Calculated properties

barium metaantimonate (P-31m, #162)
functional: DFT-r2SCAN
adhesion work on the Ag(001) surface (r2SCAN meta-GGA): 0.35 J m⁻²

Sc4In2O9 (P-3c1, #165)
functional: DFT-r2SCAN
adhesion work on the Ag(001) surface (r2SCAN meta-GGA): 0.77 J m⁻²
wetting ratio with the silver (001) surface calculated using the r²SCAN meta-GGA: 0.38

Zn2PN3 (Cmc21, #36)
functional: DFT-r2SCAN
adhesion work on the Ag(001) surface (r2SCAN meta-GGA): 0.75 J m⁻²
r2SCAN interface energy with Ag(001): 1.65 J m⁻²
wetting ratio with the silver (001) surface calculated using the r²SCAN meta-GGA: 0.37

YSc3O6 (Ia-3, #206), partner: Ag(001)
functional: DFT-r2SCAN
adhesion work on the Ag(001) surface (r2SCAN meta-GGA): 0.60 J m⁻²
wetting ratio with the silver (001) surface calculated using the r²SCAN meta-GGA: 0.30
r2SCAN interface energy with Ag(001): 1.47 J m⁻²

B1 baria, partner: Ag(001), face: (1 0 0)
functional: DFT-r2SCAN
adhesion work on the Ag(001) surface (r2SCAN meta-GGA): 0.38 J m⁻²

chalcopyrite zinc silicon diarsenide
functional: DFT-r2SCAN
adhesion work on the Ag(001) surface (r2SCAN meta-GGA): 0.89 J m⁻²
r2SCAN interface energy with Ag(001): 0.87 J m⁻²
wetting ratio with the silver (001) surface calculated using the r²SCAN meta-GGA: 0.45

CuBe2GaS4 (I-4, #82), partner: Ag(001)
functional: DFT-r2SCAN
adhesion work on the Ag(001) surface (r2SCAN meta-GGA): 0.56 J m⁻²
wetting ratio with the silver (001) surface calculated using the r²SCAN meta-GGA: 0.28

InB3O6 (C2, #5)
functional: DFT-r2SCAN
adhesion work on the Ag(001) surface (r2SCAN meta-GGA): 0.66 J m⁻²
r2SCAN interface energy with Ag(001): 1.17 J m⁻²
wetting ratio with the silver (001) surface calculated using the r²SCAN meta-GGA: 0.33

CuBC4N4 (P-43m)
functional: DFT-r2SCAN
adhesion work on the Ag(001) surface (r2SCAN meta-GGA): 0.07 J m⁻²
r2SCAN interface energy with Ag(001): 1.22 J m⁻²
wetting ratio with the silver (001) surface calculated using the r²SCAN meta-GGA: 0.03

Sc2OSe2 (C2/m)
functional: DFT-r2SCAN
adhesion work on the Ag(001) surface (r2SCAN meta-GGA): 0.52 J m⁻²
r2SCAN interface energy with Ag(001): 1.14 J m⁻²
wetting ratio with the silver (001) surface calculated using the r²SCAN meta-GGA: 0.26